First-principles data

Calculations on C ingress at the Si-terminated (021) face of ZrSi₂ (axes c < a < b, 1.6 C atoms/nm², from its most stable site up to 2.58 Å deep to that 2.58 to 5.16 Å deep) with r2SCAN+rVV10 + harmonic transition-state theory on rescaled rev-vdW-DF2 geometries and vibrations (remark: not checked against measurements; a host atom moved far off its site) yield a log₁₀(k/s⁻¹) at 200 °C of -12.0, a log₁₀(k/s⁻¹) at 300 °C of -7.7 and a log₁₀(k/s⁻¹) at 400 °C of -4.6.
With BEEF-vdW + harmonic transition-state theory on rescaled rev-vdW-DF2 geometries and vibrations, we obtain for N ingress at the Sc-terminated (010) face of ScSi (axes c < a < b, weakest-bound atom of a 5.2 N atoms/nm² adlayer (3 per cell), others kept on the surface, from its most stable surface site to its most stable site within 2.15 Å below the surface) (remark: not checked against measurements; a lower route may have been missed) a log₁₀(k/s⁻¹) at 200 °C of 5.4, a log₁₀(k/s⁻¹) at 300 °C of 6.7 and a log₁₀(k/s⁻¹) at 400 °C of 7.6.
Calculations on S diffusion into the stepped Mo(321) surface (1.8 sulfur atoms per square nanometre, from its most stable site on the surface to its most stable site 2.15 to 4.3 Å down) with r2SCAN+rVV10 + harmonic transition-state theory on rescaled rev-vdW-DF2 geometries and vibrations (remark: not checked against measurements; rough, as the saddle is mainly a motion of other atoms; the saddle leads to a state with a displaced host atom) yield a log₁₀(k/s⁻¹) at 200 °C of -64.2, a log₁₀(k/s⁻¹) at 300 °C of -50.8 and a log₁₀(k/s⁻¹) at 400 °C of -41.4.
Calculations on bulkward diffusion of O at C54-phase TiSi₂(131) (Si/Ti termination) (axes a < b < c, the most weakly bound atom of an adsorbed layer of 9.5 O atoms/nm² (7 per cell), with the others left on the surface, from its most stable site on the surface to that up to 2.15 Å deep) with RPBE + harmonic transition-state theory on rescaled rev-vdW-DF2 geometries and vibrations (remark: not checked against measurements) yield a log₁₀(k/s⁻¹) at 200 °C of 0.8, a log₁₀(k/s⁻¹) at 300 °C of 2.9 and a log₁₀(k/s⁻¹) at 400 °C of 4.4.